Calculated properties

At the rev-vdW-DF2 level, a single Ga adatom on bare AlN(10-10) (remark: the same calculation in r2SCAN+rVV10 missed its lab check on barriers) shows a minimum activation energy for surface diffusion by hopping of 0.153 eV. At the r2SCAN meta-GGA level, mode I cleavage on (10-10) in Hf [No. 194] (cut between atomic planes 1.84 Å apart) (remark: r2SCAN probably overstates the clean faces' magnetism) shows a largest magnetic moment on any atom after rigid separation by 3.6 Å of 0.22 μB and a largest site magnetic moment with the two halves moved rigidly far apart of 0.24 μB. According to HSE06 hybrid DFT, Ta on Zn's site in zinc-blende ZnS [F-43m] has a shortest Ta–S separation, defect charge +3 of 2.28 Å, an off-center displacement of Ta (charge state +3) of 0.05 Å, a shortest Ta–S separation, defect charge 0 of 2.36 Å and an off-center displacement of Ta (charge state 0) of 0.36 Å. According to transition-state theory with Eckart tunneling on PBE0-D3(BJ)//ωB97X-D3(BJ), the gas-phase abstraction Mo((CH3)3CN)2Cl2 + OH → Mo(CH3C(CH2)(CH3)N)((CH3)3CN)Cl2 + H2O (remark: not checked against measurements) has a log₁₀ of the second-order rate constant (cm³ molecule⁻¹ s⁻¹) in the infinite-pressure limit at 100 °C of -10.8, a log₁₀ of the second-order rate constant (cm³ molecule⁻¹ s⁻¹) in the infinite-pressure limit at 200 °C of -11.3, a log₁₀ of the second-order rate constant (cm³ molecule⁻¹ s⁻¹) in the infinite-pressure limit at 300 °C of -11.6 and a log₁₀ of the second-order rate constant (cm³ molecule⁻¹ s⁻¹) in the infinite-pressure limit at 400 °C of -11.7. At the transition-state theory on PBEsol with r2SCAN+rVV10's prefactor level, a single Sn adatom at an A step (with a square microfacet) of Ir(111) (remark: the same calculation in r2SCAN+rVV10 missed its lab check on barriers) shows a rate constant k(25 °C) per path for hops along the step's lower edge of 220 s⁻¹, a rate constant k(100 °C) per path for hops along the step's lower edge of 25000 s⁻¹, a rate constant k(250 °C) per path for hops along the step's lower edge of 5.4e+06 s⁻¹ and a rate constant k(400 °C) per path for hops along the step's lower edge of 1.1e+08 s⁻¹. According to r2SCAN meta-GGA, an In atom (bonded to 6 O; to 5 O without the defect; 1.97 Å from the defect) at an O vacancy (charge +2; the missing O was bonded to 2 In and 2 Zn; nearest metals In at 2.0 Å, In at 2.2 Å, Zn at 2.6 Å, Zn at 2.9 Å and Zn at 3.1 Å) in amorphous In-Ga-Zn oxide (In:Ga:Zn = 3:1:1) (remark: such values missed their lab check, which had only other elements; a learned potential made the glass; includes a lasting rearrangement of the glass) has a ¹¹⁵In quadrupole coupling C_Q (eQV_zz/h) of 178 MHz and a quadrupolar asymmetry of 0.23. According to r2SCAN meta-GGA, an H atom (of a hydroxyl; nearest O at 0.977 and 2.20 Å; its O has Ga at 1.90 Å (which has 5 O), In at 2.22 Å (6 O), In at 2.54 Å (4 O)) at interstitial H (charge -1; as a hydroxyl; nearest metals Ga at 2.3 Å, In at 2.7 Å, In at 2.8 Å, In at 3.1 Å and Ga at 3.2 Å) in amorphous In-Ga-Zn oxide (In:Ga:Zn = 2:3:1) (remark: such values missed their lab check, which had only other elements; a learned potential made the glass; it may ionize in a larger cell; metals trap two of the electrons, and in HSE06 such forms are almost never as stable as charge +1) has a NQCC C_Q for ²H of 0.264 MHz and a quadrupolar asymmetry of 0.07. According to harmonic transition-state theory on rev-vdW-DF2, NH3* dissociation to NH2* and H* on Ru(0001) with 1.9 preadsorbed methylcyclopentadienyl groups per nm² (1.59 nm² cell) (remark: this method missed its lab check on clean surfaces' barriers; any barrier to entering the layer is left out) has a log10 γ (reaction probability per gas-phase collision with the surface, no blocking by the layer, 300 °C) of -3.2. At the r2SCAN+rVV10 level, substitutional Re on the Al site (ReAl) in GaAlSb2 [No. 115] (an ordered alloy) shows a shortest Re–Sb separation, defect charge +1 of 2.59 Å, an off-center displacement of Re (charge state +1) of 0.06 Å, a shortest Re–Sb separation, defect charge 0 of 2.58 Å and an off-center displacement of Re (charge state 0) of 0.03 Å. At the binary-encounter-Bethe (BEB) theory on G0W0 levels//ωB97X-D3(BJ) level, gaseous AlMe(NMe3) (name: methyl(trimethylamine)aluminium) (remark: this method missed its lab check) shows a maximum total electron-impact ionization cross section of 19.3 Å². According to r2SCAN meta-GGA, an O atom (bonded to 2 Ga and 1 Zn; 2.88 Å from the defect) at interstitial H (charge -1; as a hydroxyl; nearest metals Ga at 2.5 Å, Ga at 2.7 Å, Ga at 3.1 Å, Ga at 3.3 Å and Ga at 3.3 Å) in amorphous Ga-Zn oxide (Ga:Zn = 2:1) (remark: not checked against measurements; a learned potential made the glass; metals trap two of the electrons; includes a lasting rearrangement of the glass; without the cell's charged background, about 0.2 eV higher per unit of positive charge; with the core hole its sign may differ) has an initial-state chemical shift of the O 1s binding energy from its mean in the defect-free film of -0.33 eV and an initial-state oxygen 1s core-electron binding energy minus that of the same atom without the defect of 0.00 eV. At the GGA-PBEsol level, the band of the Si-O stretch of OH bonded to Si (mixed with the bend of OH bonded to Si; motion of the slab's own bonds; 9 modes per cell) at the reacting site before the step O-H* + Hf(OMe)4 → O-Hf(OMe)3* + MeOH on Q³ α-cristobalite SiO2(101) surface (4.9 SiOH nm⁻²) (1.6 nm² cell) shows an average length of the bonds undergoing the stretching vibration of 1.641 Å. At the ωB97M-V/SMD//B3LYP-D4 with 12 explicit outer waters level, the aqueous equilibrium [Ga(C2H3N3)2(H2O)4]³⁺ ⇌ [Ga(C2H3N3)2(OH)(H2O)3]²⁺ + H⁺ (ligand, in any protonation state: 1,2,4-triazole) (remark: this method missed its lab check; the method's mean absolute error on like measurements is 1.6 log units; a structure keeps a stray imaginary mode) shows a dissociation constant (pKa, 25 °C) of 0.0 and a standard Gibbs free energy change for the reaction at 25 °C of 0.3 kJ mol⁻¹. According to GGA-PBEsol, the band of the Ge-H stretch of GeH bonded to Ge and two Si (one mode per cell) at the reacting site after the step Ge2H6(g) → Ge2H5* + H* (at the two atoms of one dimer (bare Ge and bare Ge)) on Si(001)-(2×1) slab with the remaining surface sites passivated by hydrogen (2.4 nm² cell) (remark: the product may have lower forms) has a harmonic vibrational wavenumber ν̃ of 2008 cm⁻¹. At the PBEsol ΔSCF on r2SCAN+rVV10 geometries level, a surface Hf atom (bonded to 3 O and 4 F, and to F of the adsorbate; 2.2 Å below the adsorbate-free surface's top heavy atom) beside intact adsorbed hexafluorobutadiene on F-terminated m-HfO2(-111) (18.3 F nm⁻²) (coverage 0.76 per nm²) (remark: its lab check passed, but had no case like this; the surface is metastable, as it has a lower form; its calibration, in a metal, may not carry over; less sure, as electrons probably drifted into a level that the hole pulls down; less sure for a transition metal in a compound) shows a Hf 4f7/2 core-level binding energy (CLBE, from the surface's pre-adsorption vacuum level, aligned to one measured peak) of 24.28 eV. At the B2GP-PLYP-D3(BJ)//ωB97X-D3(BJ) level, the gas-phase dissociative ionization e⁻ + NiCl2(tmeda) → NiCl(tmeda) + Cl⁺ + 2 e⁻ (tmeda: tetramethylethylenediamine) (remark: not checked against measurements; the double hybrid and the other functionals disagree) shows a 0 K thermochemical threshold energy of 16.04 eV.